tetragonal La-Li-Bi compound LaLiBi₂ [P4/nmm, no. 129]
functional: r2SCAN+SOC
formation enthalpy: -0.89 eV atom⁻¹